DFT results

Within ωB97M-V/SMD//B3LYP-D4, the first transition state in the aqueous cleavage of the Si-O bond of Si(OH)3-OSi(OH)3 (a cluster model of SiO2) by F⁻ with NH4⁺ (3 further explicit waters, etchant at 1 mol/L, its parts already together, associative path; at this point: Si-F forms) is found to have a Si-O Wiberg bond order (bond to the leaving group) of 0.69, an intrinsic atomic orbital charge on the central Si of 1.91 e, an intrinsic atomic orbital charge on the leaving O of -1.03 e and a Si-F Wiberg bond order (forming bond) of 0.24. Within ωB97M-V/SMD//B3LYP-D4, the first transition state in the aqueous cleavage of the Si-O bond of Si(CH3)3-OSi(CH3)3 by OH⁻ (3 further explicit waters, etchant at 1 mol/L, associative path; at this point: Si-O forms) is found to have a Si-O Wiberg bond order (bond to the leaving group) of 0.57, an intrinsic atomic orbital charge on the central Si of 1.51 e, an intrinsic atomic orbital charge on the leaving O of -0.99 e and a Si-O Wiberg bond order (forming bond) of 0.21. the first transition state in the aqueous cleavage of the Si-O bond of Si(SiH3)3-OH (a cluster model of silicon) by HF (3 further explicit waters, etchant at 1 mol/L, associative path; at this point: Si-F forms and 2 H transfers) was studied in ωB97M-V/SMD//B3LYP-D4, where its Si-O Wiberg bond order (bond to the leaving group) equals 0.68, its intrinsic atomic orbital charge on the central Si equals 0.63 e, its intrinsic atomic orbital charge on the leaving O equals -0.86 e and its Si-F Wiberg bond order (forming bond) equals 0.20. Within ωB97M-V/SMD//B3LYP-D4, aqueous Si(OH)2(O⁻)-OSiH3 (unreacted, with the bond to be attacked shown as a dash) (remark: continuum solvation is poor at so high a charge) is found to have a Si-O Wiberg bond order (bond to the leaving group) of 0.64, an intrinsic atomic orbital charge on the central Si of 1.86 e, an intrinsic atomic orbital charge on the leaving O of -1.04 e, a HOMO energy of -9.710 eV and a LUMO energy (may be a diffuse state) of 0.782 eV.